Calculated properties

Compound & Symmetry & Case & Theory & net unpaired spin on all carbon atoms combined [electrons] & net unpaired spin on all fluorine atoms combined [electrons] & net unpaired spin on all silicon atoms combined [electrons] \\
\hline
4H-CSi & P6$_3$mc, no. 186 & substitutional F impurity at the C site, polytype: 4H, site: C (k), charge: 0, electron spin: 1/2, symmetry: ~Cs & hybrid DFT (HSE06) & 0.27 & 0.02 & 0.71 \\